Computed values

Compound, Space group, System, Method, Remark, tin-119 hyperfine tensor eigenvalue with the smallest absolute value [MHz], Intermediate-magnitude principal component of the tin-119 hyperfine interaction [MHz], A(¹¹⁹Sn) principal value (largest in magnitude) [MHz]
rutile tin dioxide, P42/mnm, "N atom occupying an O lattice site, charge +1, spin 1, about Cs symmetry, nucleus: Sn with 5 O at 1.97 to 2.07 Å and 1 N at 2.14 Å, 2.14 Å from the atom with the most spin", hybrid DFT (HSE06), this charge is never the stable one; the isotropic part lacks core polarization, 204, 205, 213